Computed values

formula & space group & system & functional & result \\
\hline
Ba2MgS2Br2 & I4/mmm & biaxial ε_∥ = +1.2%, (001) plane & r2SCAN+D4 & average in-plane stress (tensile positive) 1.053 GPa \\
Cu2ZnGeTe4 & Ama2 & - & SevenNet-l3i5 (machine-learned potential) & B_0 44 GPa \\